Calculated properties

the gas-phase reaction Sn(NEtMe)4 + H2O → Sn(NEtMe)3(OH) + HNEtMe / ωB97M(2)//PBE0-D3(BJ) (remark: not checked against measurements) / reaction enthalpy at 298 K: -31.5 kJ/mol
gas-phase reaction Ag(iPr-amd) + H2O → Ag(OH) + HiPr-amd, iPr-amd: N,N'-diisopropylacetamidinato / ωB97M-V//PBE0-D3(BJ) (remark: not checked against measurements) / reaction enthalpy at 298 K: 54.5 kJ/mol / Gibbs energy of reaction at 298 K and 1 bar: 47 kJ/mol / Gibbs energy of reaction at 500 K and 1 bar: 41 kJ/mol / Gibbs energy of reaction at 700 K and 1 bar: 35 kJ/mol
the gas-phase reaction ScCp3 + NH3 → ScCp2(NH2) + CpH / CCSD(T)//PBE0-D3(BJ) (remark: not checked against measurements) / reaction enthalpy at 298 K: 13.7 kJ/mol
gas-phase reaction SiCl2I2 → SiCl2 + I2 / optB88-vdW//PBE0-D3(BJ) (remark: not checked against measurements) / reaction enthalpy at 298 K: 247.9 kJ/mol
the gas-phase reaction Nb(OEt)5 → NbH(OEt)4 + MeCHO / CCSD(T)//PBE0-D3(BJ) (remark: not checked against measurements) / reaction enthalpy at 298 K: 187.6 kJ/mol
gas-phase reaction HfCpCl3 + Si(OCH3)(OSiH3)3 → Hf(CH3O)Cl3 + Si(OSiH3)3(cyclo[CHCHCHCHCH]), second reactant: a molecular model of a methoxy group; surface modeled: silica / PBE0-D3(BJ)//ωB97X-D3(BJ) (remark: not checked against measurements) / reaction enthalpy at 298 K: 95.2 kJ/mol
gas-phase reaction Co(MeCp)(cod) + NH3 → Co(NH2)(cod) + MeCpH, cod: 1,5-cyclooctadiene / PBE0-D3(BJ) (remark: not checked against measurements; a ground state's spin is unsure) / reaction enthalpy at 298 K: 156.2 kJ/mol / reaction entropy at 298 K and 1 bar: 83 J/(mol K)
the gas-phase ligand exchange MoBr4 + AlCl3 → MoBr3Cl + AlBrCl2 / r2SCAN-D4//ωB97X-D3(BJ) (remark: not checked against measurements) / reaction enthalpy at 298 K: 8.5 kJ/mol
IrCl(CO)3 + AlH(CH3)2 → IrH(CO)3 + Al(CH3)2Cl (gas-phase ligand exchange) / PW6B95-D3(BJ)//ωB97X-D3(BJ) (remark: not checked against measurements) / reaction enthalpy at 298 K: -102.6 kJ/mol
gas-phase reaction Ni(EtCp)2 + HF → Ni(EtCp)F + EtCpH / PBE0-D3(BJ) (remark: not checked against measurements) / reaction enthalpy at 298 K: 58.7 kJ/mol / reaction entropy at 298 K and 1 bar: 58 J/(mol K)
gas-phase reaction B(OiPr)3 + HF → BF(OiPr)2 + iPrOH / CCSD(T)//PBE0-D3(BJ) (remark: not checked against measurements) / reaction enthalpy at 298 K: -6.8 kJ/mol
gas-phase reaction Si(NMe2)4 + NH3 → Si(NH2)(NMe2)3 + HNMe2 / PBE0-D3(BJ) (remark: not checked against measurements) / reaction enthalpy at 298 K: 7.1 kJ/mol / reaction entropy at 298 K and 1 bar: 45 J/(mol K)